Computed values

Calculations on the neutral V_Hf defect in RhMnTiHf (P4mm) (32-atom supercell, elemental reference states) with GGA-PBEsol yield a formation enthalpy of 3.74 eV.
With HISS+SOC, we obtain for CdTe (010) (Pbca) (9.2 Å slab) a calculated VBM–CBM gap of 2.43 eV. When bulk CdTe (phase not stated) is measured, the band gap is 1.44 eV (298 K, one of two phases listed, phase not identified).
Calculations on Sn substituting for Ga in NbCr4Ga (F-43m) (1 in 4) with GGA-PBEsol yield a substitution energy E_sub of 0.20 eV.
Calculations on a two-dimensional (2D) nanosheet of Bi2Sb2Ga2Te9 (C2/m) (1L nanosheet) with r2SCAN+rVV10 yield an electron affinity χ of 4.57 eV.